compound, system, functional, remark, result
reaction H₃PO₄ + SiF₃(OB(OH)₂) → SiF₃(OP(O)(OH)₂) + B(OH)₃ in aqueous solution, "solutes in molecular (undissociated) form, 1 M in pure water, implicit solvation only", PBE0-D3(BJ)/SMD//B3LYP-D4, checked against only a few measurements, Δ_rG(25 °C) 8.6 kJ/mol
reaction of H₂O with SiF(OH)(OSiH₃)₂ in water to give HF and Si(OH)₂(OSiH₃)₂, "solutes in molecular (undissociated) form, 1 M in pure water, implicit solvation only", r²SCAN-D4/SMD//B3LYP-D4, checked against only a few measurements; the continuum hydrates HF too weakly, Δ_rG(25 °C) 32.9 kJ/mol
aqueous reaction H15FSi10 (SMILES F[SiH]1[SiH]2[SiH2][SiH]3[SiH2][SiH]([SiH2]2)[SiH2][SiH]1[SiH2]3) + H2O → H17FOSi10 (SMILES O[SiH](F)[SiH]1[SiH2][SiH]2[SiH2][SiH2][SiH2][SiH]([SiH2]2)[SiH2]1), "solutes in molecular (undissociated) form, 1 M in pure water, implicit solvation only", LC-ωPBE-D3(BJ)/SMD//B3LYP-D4, checked against only a few measurements, Δ_rG(25 °C) -47.4 kJ/mol
the aqueous reaction Si(OH)2(OSiH3)(CH2NH2) + H2O → Si(OH)3(CH2NH2) + SiH3(OH), "undissociated molecules at 1 mol/L in pure water, no explicit solvent", LC-ωPBE-D3(BJ)/SMD//B3LYP-D4, checked against only a few measurements, Δ_rG(25 °C) -9.0 kJ/mol
the aqueous reaction Si(OH)2(CH3)2 + HF → SiF(OH)(CH3)2 + H2O, "undissociated molecules at 1 mol/L in pure water, no explicit solvent", PBE0-D3(BJ)/SMD//B3LYP-D4, checked against only a few measurements; the continuum hydrates HF too weakly, Δ_rG(25 °C) -41.2 kJ/mol
reaction of HF with Si(NH₂)₃(CH₂SiH₃) in water to give SiH₃(CH₃) and SiF(NH₂)₃, "solutes in molecular (undissociated) form, 1 M in pure water, implicit solvation only", ωB97M-V/C-PCM//B3LYP-D4, checked against only a few measurements, Δ_rG(25 °C) -149.8 kJ/mol
aqueous-phase process Si(OH)₂(NH₂)₂ + H₃PO₄ → NH₃ + Si(OH)₂(NH₂)(OP(O)(OH)₂), "solutes in molecular (undissociated) form, 1 M in pure water, implicit solvation only", DLPNO-CCSD(T)/CBS//B3LYP-D4 plus ωB97M-V/SMD solvation, checked against only a few measurements, Δ_rG(25 °C) -53.9 kJ/mol
reaction of H₂O₂ with SiH₂(SiH₃)₂ in water to give H₂O and SiH₂(SiH₃)(OSiH₃), "solutes in molecular (undissociated) form, 1 M in pure water, implicit solvation only", ωB97M-V/C-PCM//B3LYP-D4, checked against only a few measurements, Δ_rG(25 °C) -492.0 kJ/mol
reaction of S(O)₂(OH)(OOH) with SiH(SiH₃)₃ in water to give H₂SO₄ and SiH(SiH₃)₂(OSiH₃), "solutes in molecular (undissociated) form, 1 M in pure water, implicit solvation only", ωB97M-V/SMD//B3LYP-D4, checked against only a few measurements, Δ_rG(25 °C) -500.1 kJ/mol; electronic reaction energy ΔE -503.6 kJ/mol
reaction of CH₃C(O)OOH with Ge(GeH₃)₃(SiH₂OH) in water to give CH₃COOH and Ge(GeH₃)₃(OSiH₂OH), "solutes in molecular (undissociated) form, 1 M in pure water, implicit solvation only", r²SCAN-D4/SMD//B3LYP-D4, checked against only a few measurements, Δ_rG(25 °C) -424.9 kJ/mol
reaction of H₂O with Si(OH)(GeH₃)₃ in water to give Si(OH)₂(GeH₃)₂ and GeH₄, "solutes in molecular (undissociated) form, 1 M in pure water, implicit solvation only", PBE0-D3(BJ)/SMD//B3LYP-D4, checked against only a few measurements, Δ_rG(25 °C) -68.1 kJ/mol
formation of ZrBr(OH)₃ and Zr(OH)₄ from HBr and Zr(OH)₃(OZr(OH)₃) in an aqueous medium, "solutes in molecular (undissociated) form, 1 M in pure water, implicit solvation only", ωB97M-V/SMD//B3LYP-D4, checked against only a few measurements, Δ_rG(25 °C) -37.9 kJ/mol; electronic reaction energy ΔE -26.0 kJ/mol
formation of Ga(OH)₂(OOH)(H₂O) and Sn(OH)₄ from H₂O₂ and Sn(OH)₃(OGa(OH)₂(H₂O)) in an aqueous medium, "solutes in molecular (undissociated) form, 1 M in pure water, implicit solvation only", DLPNO-CCSD(T)/CBS//B3LYP-D4 plus ωB97M-V/SMD solvation, checked against only a few measurements, Δ_rG(25 °C) 8.8 kJ/mol
reaction of HBr with In(OH)₂(PH₂)(H₂O) in water to give PH₃ and InBr(OH)₂(H₂O), "solutes in molecular (undissociated) form, 1 M in pure water, implicit solvation only", LC-ωPBE-D3(BJ)/SMD//B3LYP-D4, checked against only a few measurements, Δ_rG(25 °C) -80.6 kJ/mol
reaction of H₂O₂ with Si(OH)₄ in water to give H₂O and Si(OH)₃(OOH), "solutes in molecular (undissociated) form, 1 M in pure water, implicit solvation only", PBE0-D3(BJ)/SMD//B3LYP-D4, checked against only a few measurements, Δ_rG(25 °C) 25.2 kJ/mol
formation of SiF(OH)₃ and Ga(OH)₃(H₂O) from HF and Si(OH)₃(OGa(OH)₂(H₂O)) in an aqueous medium, "solutes in molecular (undissociated) form, 1 M in pure water, implicit solvation only", ωB97M-V/C-PCM//B3LYP-D4, checked against only a few measurements, Δ_rG(25 °C) -15.3 kJ/mol